r2SCAN with semicore states gives an O atom (bonded to 3 In and 1 Zn at 1.95 to 2.50 Å) in a-InGaZnO (In:Ga:Zn = 10:1:1) (non-defective cell, melt-quench realization 6) (remark: such values missed their lab check; a learned potential made the glass) a C_Q (e²qQ/h) of ¹⁷O of 4.25 MHz.
LAK on r2SCAN geometries predicts that an O atom (bonded to 2 In and 1 Zn; 2.27 Å from the defect) at interstitial H (charge -1; as a hydroxyl; nearest metals Zn at 2.6 Å, In at 2.6 Å, In at 2.7 Å, In at 2.8 Å and In at 2.8 Å) in a-In-Zn-O (cation ratio In:Zn = 5:1) (remark: such values missed their lab check; a learned potential made the glass; it may ionize in a larger cell; metals trap two of the electrons, and in HSE06 such forms are almost never as stable as charge +1; includes a lasting rearrangement of the glass) has a C_Q (e²qQ/h) of ¹⁷O of 2.21 MHz.
LAK on r2SCAN geometries predicts that an O atom (bonded to 2 Ga and 1 Zn at 1.84 to 2.07 Å) (the lower in coupling of 2 such) in a-Ga-Zn-O (cation ratio Ga:Zn = 2:1) (non-defective cell, melt-quench realization 5) (remark: such values missed their lab check; a learned potential made the glass; the sign means little, as η is near 1) has a C_Q (e²qQ/h) of ¹⁷O of 4.05 MHz.
LAK on r2SCAN geometries gives an O atom (bonded to 1 In and 3 Zn; 2.68 Å from the defect) at interstitial H (charge +1; as a hydroxyl; nearest metals Zn at 2.4 Å, Zn at 2.5 Å, Zn at 2.5 Å, Zn at 2.6 Å and Zn at 2.6 Å) in amorphous In-Zn oxide (In:Zn = 1:5) (remark: such values missed their lab check; a learned potential made the glass; includes a lasting rearrangement of the glass) a C_Q (e²qQ/h) of ¹⁷O of 4.12 MHz.
r2SCAN meta-GGA gives an O atom (bonded to 2 In and 2 Ga; 3.49 Å from the defect) at an O vacancy holding one H (charge +1; as H on metal; the missing O was bonded to 1 In and 2 Ga; nearest metals Ga at 1.8 Å, Ga at 2.0 Å, In at 2.6 Å, In at 3.3 Å and In at 3.3 Å) in a-In-Ga-O (cation ratio In:Ga = 2:1) (remark: such values missed their lab check; a learned potential made the glass) a C_Q (e²qQ/h) of ¹⁷O of 2.12 MHz and an asymmetry parameter of the nuclear quadrupole interaction of 0.64.
LAK on r2SCAN geometries predicts that an O atom (bonded to 1 In and 2 Ga at 1.77 to 2.10 Å) in amorphous In-Ga oxide (In:Ga = 1:2) (defect-free, quenched sample 5) (remark: such values missed their lab check; a learned potential made the glass) has a C_Q (e²qQ/h) of ¹⁷O of 3.91 MHz.
HSE06 on r2SCAN geometries predicts that an O atom (bonded to 1 In, 1 Ga and 1 Zn; to 2 In, 1 Ga and 1 Zn without the defect; 3.46 Å from the defect) at an O vacancy (charge +2; the missing O was bonded to 3 In and 1 Ga; nearest metals In at 2.4 Å, In at 2.4 Å, In at 2.5 Å, Ga at 2.6 Å and Ga at 2.6 Å) in amorphous In-Ga-Zn oxide (In:Ga:Zn = 2:3:1) (remark: such values missed their lab check; a learned potential made the glass; includes a lasting rearrangement of the glass) has a C_Q (e²qQ/h) of ¹⁷O of -4.91 MHz.
LAK on r2SCAN geometries predicts that an O atom (bonded to 1 Ga and 3 Zn; 3.41 Å from the defect) at an O vacancy holding one H (charge +1; as H on metal; the missing O was bonded to 1 Ga and 3 Zn; nearest metals Ga at 1.8 Å, Zn at 2.3 Å, Zn at 2.4 Å, Zn at 2.5 Å and Zn at 3.6 Å) in a-Ga-Zn-O (cation ratio Ga:Zn = 1:2) (remark: such values missed their lab check; a learned potential made the glass; the sign means little, as η is near 1) has a C_Q (e²qQ/h) of ¹⁷O of 2.95 MHz.
LAK on r2SCAN geometries gives an O atom (neighbours Ga at 1.87 Å (which has 4 O), Zn at 1.99 Å (4 O), Zn at 2.02 Å (4 O), Zn at 2.26 Å (3 O); 3.45 Å from the defect) at an O vacancy (charge 0; the missing O was bonded to 4 Zn; nearest metals Zn at 1.6 Å, Zn at 1.8 Å, Zn at 1.8 Å, Zn at 2.9 Å and Zn at 3.1 Å) in amorphous In-Ga-Zn oxide (In:Ga:Zn = 1:3:6) (remark: such values missed their lab check; a learned potential made the glass; the sign means little, as η is near 1) a C_Q (e²qQ/h) of ¹⁷O of -1.54 MHz and an asymmetry parameter of the nuclear quadrupole interaction of 0.99.
HSE06 on r2SCAN geometries gives an O atom (bonded to 1 Ga and 2 Zn; 2.68 Å from the defect) at an O vacancy (charge 0; the missing O was bonded to 1 In and 2 Ga; nearest metals Ga at 1.6 Å, Ga at 1.6 Å, In at 2.9 Å, Ga at 3.1 Å and Zn at 3.1 Å) in amorphous In-Ga-Zn oxide (In:Ga:Zn = 1:2:1) (remark: such values missed their lab check; a learned potential made the glass) a C_Q (e²qQ/h) of ¹⁷O of 5.76 MHz.
LAK on r2SCAN geometries gives an O atom (bonded to 3 In; to 4 In without the defect; 3.70 Å from the defect) at interstitial H (charge +1; as a hydroxyl; nearest metals Zn at 2.4 Å, Zn at 2.5 Å, In at 2.5 Å, Ga at 2.7 Å and In at 2.7 Å) in a-InGaZnO (In:Ga:Zn = 2:1:3) (remark: such values missed their lab check; a learned potential made the glass; includes a lasting rearrangement of the glass) a C_Q (e²qQ/h) of ¹⁷O of 4.28 MHz.
r2SCAN with semicore states gives an O atom (bonded to 4 In at 2.15 to 2.26 Å) in a-In-Ga-O (cation ratio In:Ga = 3:1) (non-defective cell, melt-quench realization 5) (remark: such values missed their lab check; a learned potential made the glass) a C_Q (e²qQ/h) of ¹⁷O of 1.80 MHz.
HSE06 on r2SCAN geometries gives an O atom (bonded to 4 In; to 3 In without the defect; 2.63 Å from the defect) at an O vacancy with one H 2.0 Å away (charge -1; as H on metal; the missing O was bonded to 3 In; the metals nearest to the vacant site are In at 1.7 Å, In at 1.7 Å, In at 2.2 Å, Ga at 3.6 Å and Ga at 3.6 Å) in a-InGaZnO (In:Ga:Zn = 3:1:2) (remark: such values missed their lab check; a learned potential made the glass; metals trap two of the electrons, and in HSE06 such forms are almost never as stable as charge +1) a C_Q (e²qQ/h) of ¹⁷O of 3.57 MHz.
LAK on r2SCAN geometries predicts that an O atom (bonded to 1 In and 2 Ga; to 2 In and 2 Ga without the defect; 3.63 Å from the defect) at interstitial H (charge -1; as a hydroxyl; nearest metals Zn at 2.5 Å, In at 2.7 Å, In at 2.8 Å, In at 3.0 Å and Zn at 3.1 Å) in amorphous In-Ga-Zn oxide (In:Ga:Zn = 2:1:2) (remark: such values missed their lab check; a learned potential made the glass; metals trap two of the electrons, and in HSE06 such forms are almost never as stable as charge +1; includes a lasting rearrangement of the glass) has a C_Q (e²qQ/h) of ¹⁷O of 4.35 MHz.
r2SCAN meta-GGA gives an O atom (bonded to 4 In; 3.23 Å from the defect) at interstitial H (charge -1; as H on metal; nearest metals In at 1.7 Å, Ga at 2.4 Å, Ga at 2.9 Å, In at 2.9 Å and In at 3.2 Å) in a-InGaZnO (In:Ga:Zn = 3:1:1) (remark: such values missed their lab check; a learned potential made the glass; usually not the lowest form at this charge; the sign means little, as η is near 1) a C_Q (e²qQ/h) of ¹⁷O of 1.74 MHz and an asymmetry parameter of the nuclear quadrupole interaction of 0.91.
HSE06 on r2SCAN geometries gives an O atom (bonded to 1 In and 2 Ga; 3.72 Å from the defect) at interstitial H (charge -1; as a hydroxyl; nearest metals Ga at 2.4 Å, Ga at 2.6 Å, Ga at 2.6 Å, In at 2.7 Å and In at 3.4 Å) in a-In-Ga-O (cation ratio In:Ga = 1:1) (remark: such values missed their lab check; a learned potential made the glass; metals trap two of the electrons, and in HSE06 such forms are almost never as stable as charge +1) a C_Q (e²qQ/h) of ¹⁷O of 5.41 MHz.
r2SCAN meta-GGA gives an O atom (bonded to 1 Ga and 2 Zn; 3.05 Å from the defect) at interstitial H (charge -1; as a hydroxyl; nearest metals Zn at 2.4 Å, Zn at 2.5 Å, Ga at 2.6 Å, Zn at 2.7 Å and Ga at 2.9 Å) in a-Ga-Zn-O (cation ratio Ga:Zn = 1:1) (remark: such values missed their lab check; a learned potential made the glass; metals trap two of the electrons) a C_Q (e²qQ/h) of ¹⁷O of -4.62 MHz and an asymmetry parameter of the nuclear quadrupole interaction of 0.78.
r2SCAN meta-GGA predicts that an O atom (bonded to 4 In; 2.54 Å from the defect) at an O vacancy (charge +2; the missing O was bonded to 3 In and 1 Zn; nearest metals In at 2.2 Å, Zn at 2.2 Å, In at 2.5 Å, In at 2.5 Å and Zn at 3.2 Å) in amorphous In-Zn oxide (In:Zn = 1:2) (remark: such values missed their lab check; a learned potential made the glass; includes a lasting rearrangement of the glass; the sign means little, as η is near 1) has a C_Q (e²qQ/h) of ¹⁷O of -1.60 MHz and an asymmetry parameter of the nuclear quadrupole interaction of 0.94.
LAK on r2SCAN geometries predicts that an O atom (bonded to 3 In; to 3 In and 1 Zn without the defect; 3.33 Å from the defect) at interstitial H (charge -1; as H on metal; nearest metals Zn at 1.6 Å, Zn at 2.4 Å, In at 2.7 Å, In at 3.3 Å and In at 3.4 Å) in a-In-Zn-O (cation ratio In:Zn = 2:1) (remark: such values missed their lab check; a learned potential made the glass; usually not the lowest form at this charge; the sign means little, as η is near 1) has a C_Q (e²qQ/h) of ¹⁷O of 3.37 MHz.
r2SCAN meta-GGA predicts that an O atom (bonded to 1 Ga and 3 Zn; 3.30 Å from the defect) at an O vacancy holding one H (charge -1; as H on metal; the missing O was bonded to 1 In, 1 Ga and 2 Zn; nearest metals Ga at 1.7 Å, Zn at 1.9 Å, Zn at 1.9 Å, In at 2.6 Å and Ga at 3.2 Å) in a-InGaZnO (In:Ga:Zn = 4:2:3) (remark: such values missed their lab check; a learned potential made the glass; metals trap two of the electrons, and in HSE06 such forms are almost never as stable as charge +1) has a C_Q (e²qQ/h) of ¹⁷O of 2.51 MHz and an asymmetry parameter of the nuclear quadrupole interaction of 0.64.
LAK on r2SCAN geometries predicts that an O atom (bonded to 4 In at 2.11 to 2.40 Å) in a-InGaZnO (In:Ga:Zn = 3:2:1) (non-defective cell, melt-quench realization 7) (remark: such values missed their lab check; a learned potential made the glass) has a C_Q (e²qQ/h) of ¹⁷O of -2.60 MHz.
LAK on r2SCAN geometries predicts that an O atom (bonded to 1 In, 1 Ga and 1 Zn at 1.82 to 2.16 Å) in a-InGaZnO (In:Ga:Zn = 5:1:6) (non-defective cell, melt-quench realization 6) (remark: such values missed their lab check; a learned potential made the glass) has a C_Q (e²qQ/h) of ¹⁷O of 2.95 MHz.
LAK on r2SCAN geometries gives an O atom (bonded to 3 In; 3.95 Å from the defect) at interstitial H (charge -1; as H on metal; nearest metals Zn at 1.7 Å, In at 1.8 Å, Ga at 2.8 Å, In at 3.3 Å and In at 3.4 Å) in a-InGaZnO (In:Ga:Zn = 4:1:1) (remark: such values missed their lab check; a learned potential made the glass; usually not the lowest form at this charge) a C_Q (e²qQ/h) of ¹⁷O of 5.48 MHz.
LAK on r2SCAN geometries gives an O atom (bonded to 2 Ga and 1 Zn; 2.75 Å from the defect) at an O vacancy holding one H (charge -1; as H on metal; the missing O was bonded to 2 Ga and 1 Zn; nearest metals Ga at 1.5 Å, Ga at 1.7 Å, Zn at 2.3 Å, Ga at 3.2 Å and Ga at 3.3 Å) in a-InGaZnO (In:Ga:Zn = 1:3:2) (remark: such values missed their lab check; a learned potential made the glass; metals trap two of the electrons, and in HSE06 such forms are almost never as stable as charge +1) a C_Q (e²qQ/h) of ¹⁷O of -4.07 MHz.